With PBEsol on rescaled r2SCAN geometries, we obtain for one S atom captured by the Ta monovacancy in trigonal NTa2 in P-31m (remark: not checked against measurements; the lowest interstitial has a host atom off its site, which may take a high barrier to reach; in the undisturbed crystal it would dissolve less, bind to vacancies more strongly and perhaps move faster) a log₁₀ c_v for 50% S trapping at 100 °C (c_v in vacancies per host atom) of -39.9, a log₁₀ c_v for 50% S trapping at 400 °C (c_v in vacancies per host atom) of -22.5 and a log₁₀ c_v for 50% S trapping at 800 °C (c_v in vacancies per host atom) of -14.4.